DFT results

Crystal & Space group & Case & Theory & Remark & Cu vacancy migration barrier along the lowest-energy path (HSE06) [eV] \\
\hline
CuFe2GaTe4 & I-42m & ion: Cu, by: vacancy, directions: 1 & a search for hops corrected in HSE06 (with a learned potential, which alone relaxed some or all structures) & here with no correction for the supercell's size & 1.16 \\